DFT results

According to CCSD(T)//ωB97X-D3(BJ), dissociative electron attachment to gas-phase CH2FCHF yielding F⁻ and C2H3F (parent molecule: 1,2-difluoroethyl radical) (remark: not checked against measurements) has a reaction threshold energy from thermochemistry at 0 K of -1.46 eV.
According to r2SCAN-D4//ωB97X-D3(BJ), the gas-phase dissociative ionization e⁻ + NiCl2(SMe2) → NiCl2 + Me2S⁺ + 2 e⁻ (remark: not checked against measurements) has a reaction threshold energy from thermochemistry at 0 K of 9.56 eV.
According to HISS, the C(O)–H(i) center in monoclinic HfO2 (space group P21/c) (O site surrounded by 4 Hf atoms averaging 2.20 Å away, m_tot(q = 0) = 1 μB, m_tot(q = -1) = 0 μB, q = 0 not in its ground-state configuration) (remark: one charge is never the lowest (negative U); such values missed their lab check) has an E(q = 0, R_eq of q = -1) − E(q = 0, R_eq of q = 0) of 1.12 eV, a Huang–Rhys factor S for relaxation in charge state 0 from the geometry of charge state -1 of 29, an effective phonon energy ħΩ in charge state 0, along the 0/-1 configuration coordinate of 33 meV, an E(q = -1, R_eq of q = 0) − E(q = -1, R_eq of q = -1) of 1.16 eV, a Huang–Rhys factor S for relaxation in charge state -1 from the geometry of charge state 0 of 29 and an effective phonon energy ħΩ in charge state -1, along the 0/-1 configuration coordinate of 35 meV.
According to r2SCAN+rVV10, a 5-layer stack of WS2 in AbA CaC AbA BaB AcA stacking (sites lettered from the bottom, anions in capitals) (remark: not checked against measurements) has an E_b per interface of 22.42 meV/Å², an electrostatic potential offset between vacuum plateaus (top minus bottom) of -55.2 mV and a vertical 2D polarization (up is positive) of -0.489 pC/m.
According to binary-encounter-Bethe (BEB) theory on Hartree-Fock orbitals with an ωB97M-V threshold, gaseous Rh(EtCp)(CO) (name: carbonyl(ethylcyclopentadienyl)rhodium) (remark: not checked against measurements; Hartree-Fock's electronic state may differ from DFT's; a ground state's spin is unsure) has a total cross section for ionization by electron impact at 8 eV of 0.332 Å², a total cross section for ionization by electron impact at 10 eV of 0.988 Å², a total cross section for ionization by electron impact at 12 eV of 2.01 Å², a total cross section for ionization by electron impact at 15 eV of 4.10 Å², a total cross section for ionization by electron impact at 20 eV of 8.70 Å² and a total cross section for ionization by electron impact at 30 eV of 16.0 Å².
At the r2SCAN-D4//ωB97X-D3(BJ) level, the gas-phase reaction BBr3 + HI → BBr2I + HBr shows an enthalpy change of the reaction at 298 K of 15.8 kJ mol⁻¹.
At the HSE06 (relaxed in HSE06) level, one added water molecule (whole or as two hydroxyls) in amorphous In-Ga oxide (In:Ga = 1:1) (at a site beside a void where it rests at charge 0 as two hydroxyls, with O bonded to Ga at 1.86 Å, In at 2.05 Å, and O bonded to In at 2.12 Å, In at 2.17 Å, Fermi level at the conduction band minimum, against water vapour) (remark: a learned potential made the glass; not checked against measurements, and a related check on crystals missed; without dispersion; one site in one model; includes a lasting rearrangement of the glass) shows an energy required to form the defect in charge state 0 of -1.13 eV.
According to LAK + Landauer transport, the [1-10] symmetric tilt grain boundary Σ9(221) in fcc aluminum (remark: the same calculation in r2SCAN missed its lab check) has an areal resistance of 0.395 fΩ m², an electron reflection coefficient R (mean) of 34.9 % and a Landauer–Büttiker conductance per unit area of 0.8822 ×10¹⁵ S/m².
At the r²SCAN level, a Ga atom (bonded to 5 O; 2.85 Å from the defect) at an O vacancy holding two H (charge 0; as two H on metals; the missing O was bonded to 3 Ga; nearest metals Ga at 2.0 Å, Ga at 2.0 Å, Ga at 2.5 Å, Ga at 3.2 Å and Ga at 3.6 Å) in a-InGaO (In:Ga = 1:5) (remark: not checked against measurements; a learned potential made the glass; with the core hole its sign may differ) shows an initial-state chemical shift of the Ga 1s binding energy from its mean in the defect-free film of 0.19 eV and a ΔE_B(Ga 1s, initial state) with respect to the same site in the defect-free cell of 0.01 eV.
At the r2SCAN+rVV10//rev-vdW-DF2 level, Ta(CH3)Cl2 on Al-terminated Al3Ta(110) (remark: the same calculation in rev-vdW-DF2 missed its lab check) shows an E_f (vs. Ta(s), CH4(g), HCl(g), H2(g)) of -2.23 eV.
At the a collision-limit estimate on PBE0-D3(BJ) with Lindemann falloff level, the gas-phase reaction cymene → cyclo[C(C(CH3)2)CHCHC(CH3)CHCH] + H (cymene: p-cymene) (remark: not checked against measurements) shows a decadic logarithm of the maximum rate coefficient in s⁻¹ at 300 °C in 100 Pa of N2 of -14.0.
According to r²SCAN, a Zn atom (bonded to 5 O at 1.94 to 2.35 Å) in a-InZnO (In:Zn = 1:1) (quenched structure 3, no defects) (remark: such values missed their lab check; a learned potential made the glass) has a C_Q (e²qQ/h) of ⁶⁷Zn of -20.7 MHz and a η_Q of 0.49.
According to TASK on r2SCAN geometries, β-Ga2O3 (C2/m) with Mo on 4.17% of the Ga sites (1.6×10²¹ cm⁻³) (periodic array of neutral dopants, site beside 6 O, at the undoped r2SCAN lattice, no spin-orbit coupling) (remark: not checked against measurements) has a computed mean energy of the lowest majority-spin impurity band in the gap (above the valence band edge) of 2.52 eV, a computed bottom of the lowest majority-spin impurity band in the gap (above the valence band edge) of 2.48 eV, a computed top of the lowest majority-spin impurity band in the gap (above the valence band edge) of 2.54 eV, an occupancy of the lowest majority-spin impurity band in the band gap of 100 %, a share on Mo of the lowest majority-spin impurity band in the gap of 82 % and a share on Mo's neighbors of the lowest majority-spin impurity band in the gap of 10 %.
According to RPBE//rev-vdW-DF2, SiH-covered Si-terminated CoSi2(111) (surface cell area 1.12 nm²) (remark: not checked against measurements) has an adsorbate formation energy averaged over the layer, 10.8 nm⁻², with chemical potentials set by SiH4(g) and H2(g) of -0.15 eV and an adsorbate formation energy averaged over the layer, 13.5 nm⁻², with chemical potentials set by SiH4(g) and H2(g) of 0.14 eV.
At the ωB97M-V//ωB97X-D3(BJ) level, the gas-phase reaction e + TiCl3(NC4H8) → NC4H8⁺ + TiCl3⁻ + e (ion-pair formation, rearranged cation) (ligand: pyrrolidino) (remark: not checked against measurements; far from the other functionals) shows a reaction threshold energy from thermochemistry at 0 K of 5.91 eV.
At the RPBE//rev-vdW-DF2 level, adsorbed CO on CoSi(100) (mixed Co/Si termination, SiCl precoverage 9.4 nm⁻²) (surface cell area 1.17 nm²) (remark: the same calculation in rev-vdW-DF2 missed its lab check on clean surfaces; the layer rearranges into a higher form than its reference, and a lower one may exist) shows a surface binding energy of the adsorbate, E_b (negative if bound) of 0.51 eV and a weakening of adsorption relative to the clean surface (positive if weaker) of 2.23 eV.